Computed values

* aqueous [MoO(C2H4NO2)(OH)2(H2O)], distorted octahedral, doublet, ligand bound by 1 amine N and 1 carboxyl O; ligand, in any protonation state: glycinate: B3LYP-D4/C-PCM with no outer waters d(Mo–O_carboxyl) 2.085 Å, Mo-N(amino) bond length 2.377 Å, molybdenum–oxo bond distance 1.698 Å, smallest Mo–O bond length to a hydroxido ligand 1.926 Å, d_max(Mo–OH) 1.931 Å, Mo–O(water) bond distance 2.220 Å